{"formula": "AgScSeTe", "sg": "R-3m", "xc": "DFT (PBEsol)", "computed lowest direct band-gap energy E_dir [eV]": 1.189}